First-principles data

At the rVV10 level, substitutional I on the Te site (site 3 of 3) in tsumoite (bismuth monotelluride) (site fraction 1/18) shows a unit-cell edge length a of 4.556 Å, a c of 24.33 Å, a ⟨dNN⟩ (dopant site, 3-fold coordination) of 3.336 Å and a ΔV/V (per-atom volumes) of 0.952 %. According to PBE+D3(BJ), trigonal Ga₃InTe₂Se₂ (space group No. 156) has a unit-cell edge length a of 3.995 Å and a c of 16.30 Å. According to GGA-PBE, Al substituting for Cu (site 1 of 5) in MgCu5S6 (space group Cm) (6.67% Al) has a unit-cell edge length a of 14.07 Å, a unit-cell parameter b of 3.740 Å, a c of 8.952 Å, a ⟨dNN⟩ (dopant site, 4-fold coordination) of 2.294 Å and a ΔV/V (per-atom volumes) of 0.866 %. At the GGA-PBE level, substitutional O on the N site (next to 3 Si) in hexagonal ordered Ge₁.₅Si₁.₅N₄ (space group No. 174) (site fraction 1/16) shows a unit-cell edge length a of 7.961 Å, a c of 3.022 Å, a ⟨dNN⟩ (dopant site, 3-fold coordination) of 1.828 Å and a ΔV/V (per-atom volumes) of 1.939 %. According to GGA-PBEsol, tetragonal LiInO (space group No. 123) ((001) biaxial strain ε∥ = -1.5%, ordered-cell indexing) has a unit-cell edge length a of 2.938 Å and a c of 4.461 Å. At the GGA-PBEsol level, substitutional Al on the Si site in hexagonal Ti₃C₂Si (space group No. 194) (site fraction 1/8) shows a unit-cell edge length a of 3.044 Å, a c of 17.68 Å, a ⟨dNN⟩ (dopant site, 6-fold coordination) of 2.740 Å and a ΔV/V (per-atom volumes) of 0.654 %. At the PBE+D3(BJ) level, SeS (space group P2) shows a unit-cell edge length a of 4.766 Å, a unit-cell parameter b of 4.132 Å, a c of 7.353 Å and an interaxial angle β in the conventional cell of 90.17 degrees. At the r²SCAN level, alpha-iron(III) fluoride (remark: not the ground state) shows a unit-cell edge length a of 5.022 Å and a c of 13.46 Å. As measured, it has a = 5.21, c = 13.32 Å (VF3 type).